DFT results

Within DFT (PBE), the monoclinic Mg₃Zn₂HgO₆ (100) surface [C2, No. 5] (4.9 Å film) (remark: doubtful: it includes the strain energy of another functional's geometry) is found to have a surface formation energy of 1.13 J m⁻².
Within DFT (r2SCAN), a neutral silicon antisite on the carbon site (Si_C) in orthorhombic CSi₇ [Amm2, No. 38] (32-atom cell) is found to have a density of states N(E) averaged over approximately EF ± 0.4 eV of 0.056 states/eV per atom.
CsBiMo2O8 [P-3m1] was studied in DFT (LDA), where its average volume per atom equals 20.0 Å³/atom.
the monoclinic KAgSiO₃ (001) surface [C2/c, No. 15] (10.0 Å film) was studied in MACE-MPA-0 (machine-learned potential), where its surface formation energy equals -0.26 J m⁻².
Within DFT (r2SCAN), a neutral indium antisite on the cadmium site (In_Cd) in tetragonal CdInGaSe₄ [I4̄, No. 82] (35-atom cell, from the pure elements) (remark: doubtful) is found to have an E_form of 1.09 eV.
Within DFT (PBE), a (110) surface slab of InAs (about 11 Å thick) is found to have a lattice constant a of 4.365 Å, a unit cell dimension b of 6.173 Å, a mean nearest-neighbour distance of 2.662 Å and a distance between the outermost atomic planes of 9.273 Å.
Within DFT (PBEsol), the (100) surface of NbAs2 [C2/m] (4.0 Å film) is found to have a work function φ of 4.98 eV.
Within PET-MAD-S 1.6+D3(BJ) (machine-learned potential), RbK5F6 [C2/m] is found to have a transverse elastic wave velocity in the polycrystal of 2.660 km s⁻¹ and a θD^el of 329.9 K.
the monoclinic NbWSi₄ (100) surface [C2/m, No. 12] (8.0 Å film) was studied in DFT (PBEsol), where its surface formation energy equals 2.34 J m⁻².
Within DFT (PBEsol), tetragonal In₂AlGaSb₄ [I4̄, No. 82] is found to have a Hill shear modulus of 25.05 GPa, a Young's modulus (Voigt–Reuss–Hill average) of 63.99 GPa, an ω_max(Γ) of the simulation cell of 307.5 cm^-1, an alloy formation enthalpy from the I4̄2d parent compounds InGaSb₂ and InAlSb₂ of 1.246 meV/atom, an isotropic Poisson ratio (VRH) of 0.277 and an empirical Vickers hardness estimate of 3.783 GPa.
O substituting for N (site 1 of 2) in beta-Si3N4 [P63/m] (1 in 24) was studied in DFT (PBEsol) (remark: doubtful), where its substitutional energy equals 1.09 eV.
Within DFT (PBEsol), a neutral tantalum antisite on the molybdenum site (Ta_Mo) in trigonal TaMoN₂ [P3̄m1, No. 164] (36-atom cell) is found to have a density of states N(E) averaged over approximately EF ± 0.4 eV of 0.358 states/eV per atom.